Compound & System & Theory & Remark & Result \\
\hline
amorphous In-Ga-Zn-O (In:Ga:Zn = 2:1:1) & Ga atom (with a share of the trapped electrons; neighbours O at 1.88, 1.92 and 1.98 Å; nearest metal In at 2.69 Å; 1.51 Å from the defect) at an O vacancy (charge 0; the missing O was bonded to 1 In, 1 Ga and 1 Zn; nearest metals Ga at 1.5 Å, In at 1.9 Å, Zn at 2.5 Å, Ga at 3.4 Å and Zn at 3.5 Å) & r²SCAN & a learned potential made the glass & change in atomic-sphere s occupancy Δn$_s$ (same atom, with the defect minus without) 0.10 \\
intact H$_2$ molecule in the interstitial space of amorphous In–Ga–Zn oxide (In/Ga/Zn = 2/3/1) & mean over sites beside voids & HSE06 (relaxed in HSE06) + transition-state theory with r²SCAN prefactors & a learned potential made the glass; not checked against measurements & log10 k for the minimum-barrier hop of H$_2$ to a new site (k in s⁻¹), q = 0, at 100 °C -1.2; log10 k for the minimum-barrier hop of H$_2$ to a new site (k in s⁻¹), q = 0, at 250 °C 2.7; log10 k for the minimum-barrier hop of H$_2$ to a new site (k in s⁻¹), q = 0, at 400 °C 4.9 \\